{"compound": "SrPt2InSb", "space_group": "P2_1/m", "system": "(010) surface, 6.8 Å film", "method": "HISS+SOC", "WF [eV]": 3.92}
{"compound": "SrScP", "space_group": "P4/nmm", "system": "(100) surface, 10.4 Å film", "method": "r2SCAN+SOC", "WF [eV]": 3.17}
{"compound": "VSiO3", "space_group": "C2/c", "system": "(001) surface, 9.9 Å film", "method": "DFT (PBEsol)", "remark": "not the ground state", "WF [eV]": 4.33}
{"compound": "MoRh4", "space_group": "I4/m", "system": "(110) surface, 4.3 Å film", "method": "hybrid DFT (HSE06)", "WF [eV]": 4.18}
{"compound": "CoNiGe", "system": "(10-10) film, about 11 Å thick (on the ordered crystal's own axes)", "method": "BEEF-vdW", "remark": "doubtful", "WF [eV]": 5.01}
{"compound": "As2Te3", "system": "V_As^0 center in a sheet, 35-atom cell", "method": "DFT (r2SCAN)", "WF [eV]": 5.14}
{"compound": "In5S7", "space_group": "C2/m", "system": "(110) surface, 10.8 Å film", "method": "hybrid DFT (HSE06)", "WF [eV]": 5.56}
{"compound": "Co2Si", "space_group": "Pnma", "system": "(110) surface, 4.4 Å film", "method": "DFT (PBEsol)", "WF [eV]": 4.80}
{"compound": "Co3Si", "space_group": "Cmcm", "system": "(010) surface, 11.0 Å film", "method": "r2SCAN+rVV10", "WF [eV]": 4.89}
{"compound": "VSn2", "space_group": "P6_422", "system": "(0001) surface, 4.9 Å film", "method": "DFT (r2SCAN)", "WF [eV]": 4.22}
{"compound": "Pt2CuAl", "space_group": "I4/mmm", "system": "(100) surface, 6.0 Å film", "method": "SOGGA", "WF [eV]": 4.97}
{"compound": "Au8In2Ge", "space_group": "Immm", "system": "(001) surface, 5.9 Å film", "method": "DFT (LDA)", "WF [eV]": 4.84}
{"compound": "Cr2FeAl", "space_group": "F-43m", "system": "(110) surface, 4.0 Å film", "method": "DFT (r2SCAN)", "remark": "doubtful", "WF [eV]": 4.43}
{"compound": "CoNi", "space_group": "R-3m", "system": "(0001) surface, 8.0 Å film", "method": "vdW-DF-C09", "WF [eV]": 5.02}
{"compound": "Mg6In2Ga", "space_group": "P-62m", "system": "(10-10) surface, 20.8 Å film", "method": "DFT (r2SCAN)", "WF [eV]": 3.96}
{"compound": "ScNiAl4", "space_group": "P2_1/m", "system": "(110) surface, 11.4 Å film", "method": "DFT (PBEsol)", "WF [eV]": 4.10}